low-density amorphous InGaZnO$_{4}$ (5.24 g/cm³), Zn atom (bonded to 5 O; 3.25 Å from the defect) at an O vacancy holding two H (charge +2; as one H on metal and a hydroxyl; the missing O was bonded to 2 Ga and 2 Zn; nearest metals Ga at 1.8 Å, Ga at 1.9 Å, Zn at 2.6 Å, Zn at 3.4 Å and Zn at 3.6 Å)
functional: r²SCAN
remark: not checked against measurements; a learned potential made the glass; includes a lasting rearrangement of the glass; without the cell's charged background, about 0.2 eV higher per unit of positive charge; with the core hole its sign may differ
initial-state Zn 1s binding-energy shift (relative to its element's mean in the defect-free film): -0.36 eV
initial-state Zn 1s binding-energy shift (relative to the same atom without the defect): -0.03 eV